Q: What does r²SCAN give for cubic AlHo<sub>4</sub>Ir in #216?
A: The formation enthalpy is -0.63 eV per atom.

Task: estimate the r²SCAN result for AgReO3 in Pn-3.
Answer: formation enthalpy -1.19 eV per atom

Q: What does r²SCAN+rVV10 give for Ba2Nb2O7 in Imma?
A: The formation enthalpy is -3.18 eV per atom.

Q: What does r²SCAN+rVV10 give for K9Hg5TlTe5 in I-4?
A: The formation enthalpy is -0.83 eV per atom.

Q: What does r²SCAN give for orthorhombic ordered Mg<sub>0.5</sub>Cd<sub>0.5</sub>BeS<sub>2</sub> in #17?
A: The formation enthalpy is -1.18 eV per atom.

Task: estimate the r²SCAN result for hexagonal CuGeMn in #189.
Answer: formation enthalpy -0.12 eV per atom

Task: estimate the r²SCAN result for monoclinic Cs<sub>4</sub>O<sub>5</sub>Te in #5.
Answer: formation enthalpy -1.54 eV per atom

Task: estimate the r²SCAN result for orthorhombic GeO<sub>3</sub>Pd in #51.
Answer: formation enthalpy -1.18 eV per atom

Q: What does r²SCAN give for Zr3Al2Si in Cmcm?
A: The formation enthalpy is -0.68 eV per atom.

Q: What does r²SCAN+rVV10 give for monoclinic SbSe<sub>2</sub>Tl in #12?
A: The formation enthalpy is -0.39 eV per atom.

Q: What does r²SCAN give for monoclinic CaO<sub>9</sub>Sr<sub>3</sub>Ta<sub>2</sub> in #14?
A: The formation enthalpy is -3.34 eV per atom.

Q: What does r²SCAN give for cubic CoRuZr<sub>2</sub> in #225?
A: The formation enthalpy is -0.49 eV per atom.

Task: estimate the HSE06 result for tetragonal Co<sub>2</sub>La<sub>2</sub>O<sub>8</sub>SrTh in #125.
Answer: formation enthalpy -2.91 eV per atom

Task: estimate the r²SCAN+rVV10 result for orthorhombic Ba<sub>10</sub>Ga<sub>4</sub>O in #23.
Answer: formation enthalpy -0.55 eV per atom

Q: What does r²SCAN give for rhombohedral Nb<sub>5</sub>Os<sub>2</sub>W in #166?
A: The formation enthalpy is -0.26 eV per atom.

Task: estimate the r²SCAN result for hexagonal CPtTa<sub>2</sub> in #194.
Answer: formation enthalpy -0.67 eV per atom

Task: estimate the r²SCAN+rVV10 result for tetragonal Ba<sub>5</sub>Br<sub>2</sub>NbO<sub>9</sub>Sc<sub>2</sub> in #99.
Answer: formation enthalpy -3.22 eV per atom

Task: estimate the r²SCAN result for hexagonal B<sub>2</sub>Fe<sub>3</sub>Ga in #191.
Answer: formation enthalpy 0.12 eV per atom

Q: What does r²SCAN give for ZrSi63 in P-43m (no spin)?
A: The formation enthalpy is 0.04 eV per atom.

Task: estimate the r²SCAN+rVV10 result for orthorhombic S<sub>4</sub>Sc<sub>2</sub>Sr in #63.
Answer: formation enthalpy -2.31 eV per atom

Task: estimate the r²SCAN result for triclinic B<sub>2</sub>LaLuO<sub>6</sub> in #2.
Answer: formation enthalpy -3.31 eV per atom

Q: What does r²SCAN give for hexagonal Au<sub>2</sub>C<sub>2</sub>V<sub>2</sub>W in #194?
A: The formation enthalpy is -0.22 eV per atom.

Task: estimate the HSE06+D3 result for rhombohedral BrO<sub>9</sub>Pb<sub>2</sub>Sb<sub>3</sub> in #148.
Answer: formation enthalpy -1.38 eV per atom

Task: estimate the r²SCAN result for rhombohedral CaGeO<sub>6</sub>SrTi in #146.
Answer: formation enthalpy -2.96 eV per atom